formula & symmetry & system & functional & result \\
\hline
HfSeTe & Cm & free-standing 2D crystal, 2 layers & HISS & computed Eg (direct) 0.703 eV \\
InCd2NaS4 & I-42m & - & HSE06 & computed Eg (direct) 2.522 eV; mh* (harmonic average over directions) 0.551 m_0 \\
TaGaSrO5(110) & C2/c & 10.4 Å film & vdW-DF-cx & computed Eg (direct) 3.697 eV \\
ZnInNO & Pca21 & (100) surface, 14.7 Å film & HSE06 & computed Eg (direct) 1.438 eV \\